Simulation summary

According to harmonic transition-state theory on optB88-vdW//rev-vdW-DF2, bond cleavage in HCOOH* to yield COOH* and H* on Ir(211) with an acetylacetonate adlayer of 1.6 ligands nm⁻² (1.82 nm² cell, acac: acetylacetonate) (remark: the same calculation in rev-vdW-DF2 missed its lab check on clean surfaces' barriers; the layer has a lower arrangement that the search missed; counts from the reactant's rearranged layer; the top may be too high, as its layer is in a higher form than the reactant's; the search may have missed a lower arrangement of the layer; any barrier to entering the layer is left out) has a base-10 logarithm of the reaction probability per incident gas molecule at 300 °C, if not blocked by the layer of 0.0.

At the harmonic transition-state theory on rev-vdW-DF2 level, the reaction Al(CH₃)₂Cl* → Al(CH₃)Cl* + CH₃* on Al/Rh-terminated RhAl(110) precovered with 11.9 F per nm² (1.01 nm² cell) (remark: this method missed its lab check on clean surfaces' barriers; the layer has a lower arrangement that the search missed; the saddle has no imaginary mode on a rigid slab; the surface itself rearranges; the layer rearranges into a higher form than its reference, and a lower one may exist; may include a further rebuilding of the surface; any barrier to entering the layer is left out; may be too fast, as any rise to the separated fragments isn't counted) shows a base-10 logarithm of the reaction probability per incident gas molecule at 300 °C, if not blocked by the layer of 0.0.

At the harmonic transition-state theory on rev-vdW-DF2 level, HBr* → Br* + H* on tetragonal MoSi₂(112), Si termination, Br precoverage 6.5 nm⁻² (1.24 nm² cell) (remark: this method missed its lab check on clean surfaces' barriers; the layer has a lower arrangement that the search missed; the surface itself rearranges) shows a base-10 logarithm of the reaction probability per incident gas molecule at 300 °C, if not blocked by the layer of -3.1.

At the harmonic transition-state theory on r²SCAN+rVV10//rev-vdW-DF2 level, the reaction H2* → 2 H* on Rh(211) precovered with 2.2 hfac per nm² (1.78 nm² cell, hfac: hexafluoroacetylacetonate) (remark: the same calculation in rev-vdW-DF2 missed its lab check on clean surfaces' barriers; the search may have missed a lower arrangement of the layer; any barrier to entering the layer is left out; the slab's lower magnetic state isn't used) shows a base-10 logarithm of the reaction probability per incident gas molecule at 300 °C, if not blocked by the layer of 0.0.

At the harmonic transition-state theory on optB88-vdW//rev-vdW-DF2 level, the reaction Ru(acac)2(CO)2* → Ru(acac)2(CO)* + CO* on Ru(0001) precovered with 5.7 CO per nm² (1.59 nm² cell, acac: acetylacetonate) (remark: the same calculation in rev-vdW-DF2 missed its lab check on clean surfaces' barriers; any barrier to entering the layer is left out; may be too fast, as any rise to the separated fragments isn't counted) shows a base-10 logarithm of the reaction probability per incident gas molecule at 300 °C, if not blocked by the layer of 0.0.

According to harmonic transition-state theory on RPBE//rev-vdW-DF2, the dissociation of adsorbed HCOOH to adsorbed HCO and OH on the Mo(110) surface with N(CH₃)₂ preadsorbed at a coverage of 2.7 nm⁻² (1.12 nm² cell) (remark: any barrier to entering the layer is left out) has a base-10 logarithm of the reaction probability per incident gas molecule at 300 °C, if not blocked by the layer of -2.1.

According to harmonic transition-state theory on rev-vdW-DF2, the elementary step SiH₂I₂* → SiHI₂* + H* on NiSi₂(111) (Si termination) with CO pre-adsorbed at 7.8 per nm² (1.15 nm² cell) (remark: this method missed its lab check on clean surfaces' barriers; the layer has a lower arrangement that the search missed; the surface itself rearranges; counts from the reactant's rearranged layer; the top may be too high, as its layer is in a higher form than the reactant's; the layer is metastable) has a base-10 logarithm of the reaction probability per incident gas molecule at 300 °C, if not blocked by the layer of -8.7.

At the harmonic transition-state theory on optB88-vdW//rev-vdW-DF2 level, Al(CH₃)₂Cl* → Al(CH₃)Cl* + CH₃* on Al/Sc-terminated Al₃Sc(111) with 10.3 Sc/nm² preadsorbed (1.16 nm² cell) (remark: the same calculation in rev-vdW-DF2 missed its lab check on clean surfaces' barriers; the barrier may be too high, as the path starts above the reactants' lowest state; may be too fast, as any rise to the separated fragments isn't counted) shows a log10 of the reactive sticking coefficient at 300 °C of 0.0.

According to harmonic transition-state theory on r²SCAN+rVV10//rev-vdW-DF2, the surface reaction Al(iPr-amd)Cl₂(ads) → AlCl₂(ads) + iPr-amd(ads) on NiAl(110) (Al/Ni termination) (iPr-amd: N,N'-diisopropylacetamidinate) (remark: the same calculation in rev-vdW-DF2 missed its lab check on barriers) has a log10 of the reactive sticking coefficient at 300 °C of -0.5.

At the harmonic transition-state theory on rev-vdW-DF2 level, AlCl₃* dissociation into AlCl₂* and Cl* on Al-terminated Al₃Ta(110) with 15.1 preadsorbed F atoms per nm² (1.4 nm² cell) (remark: this method missed its lab check on clean surfaces' barriers; the surface itself rearranges; counts from the reactant's rearranged layer; the search may have missed a lower arrangement of the layer; may include a further rebuilding of the surface; any barrier to entering the layer is left out; may be too fast, as any rise to the separated fragments isn't counted) shows a base-10 logarithm of the reaction probability per incident gas molecule at 300 °C, if not blocked by the layer of 0.0.

At the harmonic transition-state theory on rev-vdW-DF2 level, the elementary step Co(CH₂CHCH₂)(CO)₃* → Co(CH₂CHCH)(CO)₃* + H* on CoSi(100) (Co/Si termination, CH₂CHCH₂ precoverage 2.6 nm⁻²) (1.56 nm² cell) (remark: this method missed its lab check on clean surfaces' barriers; any barrier to entering the layer is left out; may be too fast, as any rise to the separated fragments isn't counted) shows a base-10 logarithm of the reaction probability per incident gas molecule at 300 °C, if not blocked by the layer of 0.0.

According to harmonic transition-state theory on RPBE//rev-vdW-DF2, the reaction SiH3CH3* → SiH2CH3* + H* on Ni/Si-terminated NiSi(111) precovered with 2.6 PF3 per nm² (1.16 nm² cell) has a base-10 logarithm of the reaction probability per incident gas molecule at 300 °C, if not blocked by the layer of -12.8.

At the harmonic transition-state theory on RPBE//rev-vdW-DF2 level, the reaction Co(CO)4* → Co(CO)3* + CO* on Al/Co-terminated CoAl(110) precovered with 17.6 Co per nm² (0.91 nm² cell) (remark: may include the slab's own magnetism; may be too fast, as any rise to the separated fragments isn't counted) shows a log10 of the reactive sticking coefficient at 300 °C of 0.0.

At the harmonic transition-state theory on RPBE//rev-vdW-DF2 level, W(CH₃)₆(ads) → W(CH₃)₅(ads) + CH₃(ads) on Si-terminated WSi₂(112) (tetragonal phase) precovered with 14.5×10¹⁴ Si atoms/cm² (1.24 nm² cell) (remark: the search may have missed a lower arrangement of the layer; may be too fast, as any rise to the separated fragments isn't counted) shows a log10 of the reactive sticking coefficient at 300 °C of -13.0.

According to harmonic transition-state theory on rev-vdW-DF2, Si₃H₈* dissociation into SiH₃SiH₂SiH₂* and H* on Si-terminated NbSi₂(101̄2) with 6.5 preadsorbed Br atoms per nm² (1.53 nm² cell) (remark: this method missed its lab check on clean surfaces' barriers; the surface itself rearranges; the layer rearranges into a higher form than its reference, and a lower one may exist; the barrier may be far too high, as the top wasn't joined to the reactant; getting through the layer probably has a higher barrier; no saddle, as the path falls straight to the products) has a base-10 logarithm of the reaction probability per incident gas molecule at 300 °C, if not blocked by the layer of -4.7.

At the harmonic transition-state theory on optB88-vdW//rev-vdW-DF2 level, the reaction AlH(CH3)2* → Al(CH3)2* + H* on Al-terminated θ-CuAl2(001) precovered with 2.2 hfac per nm² (1.83 nm² cell, hfac: hexafluoroacetylacetonate) (remark: the same calculation in rev-vdW-DF2 missed its lab check on clean surfaces' barriers; the layer has a lower arrangement that the search missed; counts from the reactant's rearranged layer; the search may have missed a lower arrangement of the layer) shows a base-10 logarithm of the reaction probability per incident gas molecule at 300 °C, if not blocked by the layer of 0.0.

At the harmonic transition-state theory on RPBE//rev-vdW-DF2 level, SiH₃CH₃* → CH₃* + SiH₃* on I-precovered, Si-terminated TaSi₂(101̄2) (6.5 I/nm²) (1.53 nm² cell) (remark: the barrier may be far too high, as the path may not begin at the reactant's lowest pose; the surface itself rearranges; the search may have missed a lower arrangement of the layer; only an estimate, as no saddle converged) shows a base-10 logarithm of the reaction probability per incident gas molecule at 300 °C, if not blocked by the layer of -31.9.

At the harmonic transition-state theory on r²SCAN+rVV10//rev-vdW-DF2 level, the reaction Co(tmeda)Cl2* → Co(CH3N(CH2)CH2CH2N(CH3)CH3)Cl2* + H* on Si-terminated CoSi2(111) precovered with 5.4 CH3 per nm² (1.49 nm² cell, tmeda: tetramethylethylenediamine) (remark: the same calculation in rev-vdW-DF2 missed its lab check on clean surfaces' barriers; the surface itself rearranges; any barrier to entering the layer is left out; may be too fast, as any rise to the separated fragments isn't counted) shows a base-10 logarithm of the reaction probability per incident gas molecule at 300 °C, if not blocked by the layer of -1.2.